Computed values

PBEsol run on Ba2AgIn3Sn4 in C222, Ga substituting for Sn (Ga_Sn) (site 1 of 3), site fraction 1/12 finished: substitution energy = -0.15 eV
PET-MAD-S 1.6 (machine-learned potential) run on Cd2SnPbAs2Sb2 in C2 finished: shear modulus (Hill average) = 17.76 GPa, Young's modulus (Hill average) = 47.14 GPa, highest zone-centre vibration of the computed cell = 202.7 cm⁻¹, energy of mixing from CdSnAsSb and CdPbAsSb in the I212121 structure = 1.423 meV/atom, Poisson's ratio (Hill average) = 0.328, longitudinal speed of sound in a polycrystal = 3.375 km/s
PBEsol run on Sc5Si6 in P2/m, Zr substituting for Sc (Zr_Sc) (site 2 of 3), site fraction 1/20 finished: substitution energy = -0.19 eV
WC run on Th3P4-type La3Se4, P substituting for Se (P_Se), dopant: P, 12.5% finished: density of states within about 0.4 eV of the Fermi level = 0.600 states/eV per atom
MACE-MPA-0 (machine-learned potential) run on Sc4TaP3N2 in Imm2 finished: volume = 15.1 Å³ per atom
r²SCAN+rVV10 run on NiSn in P63/mmc, (11-20) surface, 13.7 Å film finished: density of states within about 0.2 eV of the Fermi level = 0.530 states/eV per atom
PET-MAD-S 1.6 (machine-learned potential) run on yttrium oxytelluride (Y2O2Te) in I4/mmm, neutral Te vacancy (V_Te), 25-atom supercell, referenced to the pure elements finished: formation energy = 3.93 eV
PBEsol run on BaCuSi in P213 finished: Poisson's ratio (Hill average) = 0.312, longitudinal speed of sound in a polycrystal = 4.069 km/s, transverse speed of sound in a polycrystal = 2.128 km/s, elastic Debye temperature = 248.5 K